First-principles data

crystal & system & functional & remark & result \\
\hline
amorphous SiO2 with 4.1 OH per nm² & inhibitor layer of butylamine (bound by BuNH2 + OH* → C4H10N* + H2O), 1.45 nm² cell & r2SCAN+rVV10 & this method missed its lab check on layers' densities and losses; one patch of a glass that a learned potential made; the full layer is unfavourable at 200 °C and 100 Pa; the slab has a lower form; this layer may not form & saturation coverage (until sites run out or further molecules gain over 0.6 eV less than the first) 3.4 molecules per nm² \\
TiN (100), bare & inhibitor layer of diethyl disulfide (bound by Et2S2 → 2 C2H5S*), 1.78 nm² cell & optB88-vdW//r2SCAN+rVV10 & r2SCAN+rVV10 missed its lab check on layers' densities and losses; its electronic state is in doubt & saturation coverage (until sites run out or further molecules gain over 1.3 eV less than the first) 2.8 molecules per nm² \\
bare Cu(111) surface & inhibitor layer of butyl(dimethylamino)dimethylsilane (bound by SiMe2(nBu)(NMe2) → SiC8H20N* + ½ H2), 1.48 nm² cell & RPBE//r2SCAN+rVV10 & r2SCAN+rVV10 missed its lab check on layers' densities and losses & saturation coverage (until sites run out or further molecules gain over 0.5 eV less than the first) 2.0 molecules per nm² \\
bare Mo(110) surface & inhibitor layer of trimethoxy(phenyl)silane (bound by SiPh(OMe)3 → SiC9H13O3* + ½ H2), 1.54 nm² cell & RPBE//r2SCAN+rVV10 & r2SCAN+rVV10 missed its lab check on layers' densities and losses & saturation coverage (until sites run out or further molecules gain over 2.0 eV less than the first) 1.3 molecules per nm² \\
bare Ru(0001) surface & inhibitor layer of 2,2,6,6-tetramethyl-3,5-heptanedione (enol) (bound by Hthd → C11H19O2* + ½ H2), 1.57 nm² cell & r2SCAN+rVV10 & this method missed its lab check on layers' densities and losses & saturation coverage (until sites run out or further molecules gain over 2.0 eV less than the first) 1.9 molecules per nm² \\